Simulation summary

crystal	case	theory	remark	result
reaction Si(OH)3-OSn(OH)3 + HF2⁻ (aqueous Si–O cleavage, Sn silicate cluster model)	3 added explicit waters, c(etchant) = 1 mol/L, along the associative path	LC-ωPBE-D3(BJ)/SMD//B3LYP-D4	this method missed its lab check; the change with temperature is unreliable; the metal has fewer neighbors than in many solids, so may react far more easily than its film; the metal may hold too few waters; forms with a further bridge, which can be much lower, were left out	decadic logarithm of the Eyring–Polanyi rate per bond in s⁻¹ at 80 °C with etchant at 1 mol dm⁻³ 6.0
acidic Ge–O hydrolysis (cluster: GeCl(OH)2-OGeH3, model for: GeO2, etchant: aq. H3O⁺)	3 added explicit waters, c(etchant) = 1 mol/L, along the associative path	r2SCAN-D4/SMD//B3LYP-D4	this method missed its lab check; the change with temperature is unreliable	decadic logarithm of the Eyring–Polanyi rate per bond in s⁻¹ at 80 °C with etchant at 1 mol dm⁻³ 4.1; decadic logarithm of the Eyring–Polanyi rate per bond in s⁻¹ at 160 °C with etchant at 1 mol dm⁻³ 3.7
the aqueous cleavage of the Si-Ge bond of SiH(GeH3)2-GeH3 (a cluster model of SiGe) by F⁻	3 further explicit waters, etchant at 1 mol/L, associative path	r2SCAN-D4/SMD//B3LYP-D4	this method missed its lab check; the change with temperature is unreliable; ωB97M-V's barriers for Ge and SiGe are far above those from measured etch rates	decadic logarithm of the Eyring–Polanyi rate per bond in s⁻¹ at 80 °C with etchant at 1 mol dm⁻³ -1.8
aqueous cleavage of the Si-O bond of Si(CH3)-O at a corner of the cage Si4O6, whose other corners bear H (a cluster model of a low-k organosilicate) by OH⁻	3 added explicit waters, c(etchant) = 1 mol/L, along the associative path	LC-ωPBE-D3(BJ)/SMD//B3LYP-D4	this method missed its lab check; the change with temperature is unreliable	decadic logarithm of the Eyring–Polanyi rate per bond in s⁻¹ at 80 °C with etchant at 1 mol dm⁻³ 2.8